DFT results

In vacancy with added H near the amorphous HfO₂/amorphous In₂O₃ interface, 0.8 angstroms inside the In₂O₃ (amorphous) from interface 1 | HSE (remark: one site in one model; a metastable level; the glass itself may hold the carrier; this method missed its lab check) | 0/-1 CTL referenced to the VBM of amorphous In₂O₃ 1.50 eV | -1/-2 CTL referenced to the VBM of amorphous In₂O₃ 1.13 eV
atomic H adsorbed on Al-terminated θ-CuAl2(001) precovered with 2.2 dmap per nm², 1.83 nm² cell, dmap: 1-dimethylamino-2-propoxide | RPBE//rev-vdW-DF2 (remark: the same calculation in rev-vdW-DF2 missed its lab check on clean surfaces; the surface itself rearranges; the clean surface's cell may differ in width) | coverage-induced change in adsorption energy from the clean surface (positive if weaker) -0.16 eV
Zr in place of one Si atom in the top plane of the Si-terminated TaSi2(10-12) surface | rev-vdW-DF2 (remark: this method missed its lab check on pure metals) | substitution energy E_sub (Zr on the Si site, elemental solid reference states) 0.87 eV | segregation energy relative to the equivalent site 4.2 Å below the surface (negative if this site is favored) -0.84 eV
reaction Si(SiH₃)(OH)₂-SiH₃ + F⁻ (Si-Si cleavage, aqueous, Si cluster model), 6 extra explicit H2O, [etchant] = 1 M, associative pathway | LC-ωPBE-D3(BJ)/SMD//B3LYP-D4 (remark: this method missed its lab check) | ΔG of the reactant complex vs. separated reactants (25 °C) 4.2 kJ mol⁻¹ | free energy of the Si–F bond-forming transition state TS1 relative to the isolated reactants at 25 °C 41.0 kJ mol⁻¹ | G(first intermediate, adduct) − G(separated reactants) at 25 °C 28.3 kJ mol⁻¹ | Gibbs free energy of TS2 (Si–Si bond cleavage) relative to the separated reactants at 25 °C 55.7 kJ mol⁻¹ | second-intermediate free energy referenced to the free reactants (bond broken, entering group bonded to the centre, 25 °C) 39.4 kJ mol⁻¹ | G(TS3, H transfer) − G(isolated reactants) at 25 °C 35.9 kJ mol⁻¹
reaction SiHCl₃* → SiHCl₂* + Cl* on Si-terminated CoSi₂(111) precovered with 3.4 (EtCp) per nm², periodic surface cell of 1.49 square nanometres | harmonic transition-state theory on rev-vdW-DF2 (remark: this method missed its lab check on clean surfaces' barriers; the layer rearranges into a lower form than its reference; the layer has a lower arrangement that the search missed; the barrier may be too high, as the path starts above the reactants' lowest state; the barrier may be too low, as DFT didn't follow the whole path) | 300 °C reverse rate constant per site at unit coverages, log10(k/s⁻¹) -2.8
amorphous Ga-Zn mixed oxide with a molar Ga-to-Zn ratio of 1:2, O atom (bonded to 4 Zn; 2.62 Å from the defect) at an O vacancy (charge +2; the missing O was bonded to 1 Ga and 3 Zn; nearest metals Ga at 2.1 Å, Zn at 2.3 Å, Zn at 2.4 Å, Zn at 2.5 Å and Zn at 3.2 Å) | r²SCAN (remark: not checked against measurements; a learned potential made the glass; without the cell's charged background, about 0.2 eV higher per unit of positive charge; with the core hole its sign may differ) | initial-state O 1s core-level shift (CLS) from the mean O binding energy in the defect-free film 0.15 eV | O 1s BE shift (initial state only, same atom, defective minus pristine) 0.85 eV
elementary step Ru(CO)₄* → Ru(CO)₃* + CO* on RuAl(110) with mixed Al/Ru termination | RPBE//rev-vdW-DF2 (remark: a bond is so stretched that an adsorbate may be little more than its pieces; a ligand is bound by another atom than usual; the barrier may be far too high, as the path may not begin at the reactant's lowest pose; it probably has a faster way to split; the saddle is mainly another motion than the bond's breaking; further bonds break past the saddle) | reaction barrier measured from the adsorbed reactant 0.13 eV
Al-terminated NiAl(100) with an adlayer of CN, periodic surface cell of 1.0 square nanometres | rev-vdW-DF2 (remark: not checked against measurements) | adlayer formation energy per adsorbate at 9.0 nm⁻², from CH₄(g), NH₃(g) and H₂(g) 2.19 eV